Computed values

Crystal, Space group, System, Method, Remark, Work function [eV], measured
TiCo2NiSi2, P21/m, "(010) surface, 7.3 Å film", DFT (LDA), -, 4.82, -
La4InGa3(11-20) surface, R-3m, 13.3 Å thick film, DFT-r2SCAN, doubtful: the cell's symmetry or starting geometry may have kept it from a lower structure, 3.07, -
zirconium monosulfide, -, "(100)-cut slab, ~9 Å thick", DFT-HSE06, -, 3.14, -
TiRu2Ni3Al4(110) surface, P4mm, 6.3 Å thick film, DFT-PBEsol, -, 4.68, -
TiPdZnAl(110) surface, F-43m, 4.4 Å thick film, optB86b-vdW, -, 4.57, -
FeB-type zirconium monogermanide(110) surface, -, 5.1 Å thick film, BEEF-vdW, -, 4.20, -
K4ZnSb2(10-10) surface, R-3m, 6.9 Å thick film, DFT-PBEsol, -, 2.82, -
Hf4SbAsP2(11-20) surface, P-6m2, 3.7 Å thick film, DFT-PBEsol, -, 4.65, -
PtAu(100) surface, Cmmm, 6.9 Å thick film, DFT-PBEsol, -, 5.02, -
CrRh2, -, "(10-10)-cut slab, around 12 angstroms thick, outermost rhodium swapped out for ruthenium", DFT-r2SCAN, doubtful, 4.83, -
SrZrPI(11-20) surface, R3m, 4.0 Å thick film, DFT (LDA), -, 3.03, -
YTi2Ir2(100) surface, I4/mmm, 8.4 Å thick film, MVS, -, 3.69, -
LaFeSi2(001) surface, Cmcm, 4.0 Å thick film, HSE12s, doubtful, 3.59, -
Sn2Ge2S3Se5, -, "In substituting for Ge (next to 2 S and 4 Se) in a sheet, 1 in 4", rev-vdW-DF2, doubtful, 6.30, -
Ca3IrAl3Si2, P-62m, "(10-10) surface, 17.8 Å film", r2SCAN+rVV10, -, 2.94, -
Au5Zn2Al2(001) surface, C2/m, 20.7 Å thick film, HSE12s, -, 4.44, -
dipalladium silicide(111) surface, Fm-3m, 13.1 Å thick film, DFT-PBEsol, -, 4.53, Pd2Si (P-62m): work function = 5.1 eV (approximate mid-value of reported values)
VCu2(101) surface, I4/mmm, 9.8 Å thick film, AM05, -, 4.19, -
Ba4InO, -, "(001)-cut slab, ~9 Å thick, indexed on the ordered crystal's axes, outermost Ba replaced by Sr", mBEEF, -, 2.37, -
Sc3TiIr4, P4/mmm, "(110) surface, 6.6 Å film", DFT-r2SCAN, -, 4.28, -
Zr4N5, I4/m, "(100) surface, 3.6 Å film", DFT-r2SCAN, doubtful, 2.14, -
UCuSb2(100) surface, P4/nmm, 8.6 Å thick film, v2-sregTM, -, 4.11, -
HfTiC2(100) surface, Pmmn, 9.5 Å thick film, r2SCAN+rVV10, -, 3.57, -
hcp Ru, P63/mmc, "(10-11) surface, 8.2 Å film", DFT (LDA), -, 5.30, Ru (P63/mmc): work function = 4.6 eV (polycrystal)
Au2Ag6Sb, -, "(010) film, about 13 Å thick (on the ordered crystal's own axes), with Cd for the outermost Ag", DFT-HSE06, -, 3.93, -
YScTe(100) surface, P4/nmm, 10.5 Å thick film, DFT-r2SCAN, -, 3.33, -
Mg2Au3Bi, P4/mmm, "(110) surface, 9.4 Å film", DFT (LDA), -, 4.40, -
Ir5Rh4(001) surface, Immm, 5.7 Å thick film, DFT-HSE06, -, 5.31, -
AuAg2Sn4(001) surface, C2/m, 5.5 Å thick film, DFT-PBEsol, -, 4.24, -
YScCu, -, "(110)-cut slab, ~12 Å thick, indexed on the ordered crystal's axes, outermost Cu replaced by Pd", DFT-PBEsol, -, 3.21, -
Pd8SbP2(100) surface, C2/m, 10.6 Å thick film, HSEsol, "doubtful: the k-mesh, or the interpolation on it, may be too coarse", 4.86, -
MoGeO2(11-20) surface, R-3m, 8.4 Å thick film, vdW-DF2, -, 4.14, -